First-principles data

Formula	Case	Functional	Result
Ni(CH5N)(H2O)5²⁺ (aq)	octahedral, triplet, ligand bound by 1 amine N; ligand, in any protonation state: methylamine	B3LYP-D4/C-PCM with no outer waters	Ni–N(amine) distance 2.069 angstrom; distance from Ni to the nearest coordinated water oxygen 2.104 angstrom; Ni–H2O bond length (max) 2.116 angstrom
aqueous [Ni(C3H10N2)(H2O)4]²⁺	octahedral, triplet, ligand bound by 2 amine N; ligand, in any protonation state: 1,3-diaminopropane	B3LYP-D4/C-PCM with no outer waters	Ni–N(amine) distance 2.072 angstrom; distance from Ni to the nearest coordinated water oxygen 2.124 angstrom; Ni–H2O bond length (max) 2.144 angstrom
Ni(C6H15NO3)(H2O)2²⁺ (aq)	octahedral, triplet, ligand bound by 3 alcohol OH and 1 amine N, protonated at coordinated alcohol O ×3; ligand, in any protonation state: triethanolamine	B3LYP-D4/C-PCM with no outer waters	Ni–N(amine) distance 2.089 angstrom; shortest bond length from Ni to the ligand's alcohol OH 2.091 Å; longest bond length from Ni to the ligand's alcohol OH 2.103 Å; distance from Ni to the nearest coordinated water oxygen 2.074 angstrom; Ni–H2O bond length (max) 2.102 angstrom